Calculated properties

Crystal; Space group; Case; Theory; Remark; Result
wurtzite ZnO; P63mc; As on O's site, net spin 1 μB at charge +4 and 0 μB at charge +3; r2SCAN meta-GGA; "it has rearranged away from the named sites; one charge is never the lowest (negative U); the same atoms are lower as another defect; an unsure charge correction; one charge would lose its carrier to a band; this method missed its lab check"; "(4+/3+) level relative to the valence band maximum -0.35 eV; (4+/3+) level's depth below the conduction band minimum 1.61 eV"
sphalerite ZnSe; -; vacancy–lithium complex (V_Se–Li_Zn), in its lowest form at each charge; DD-r2SCAN; not checked against measurements; "(+/-) level relative to the valence band maximum 1.88 eV; pressure coefficient of ε(+1/-1) − EV -113 meV/GPa; d[EC − ε(+1/-1)]/dP 183 meV/GPa"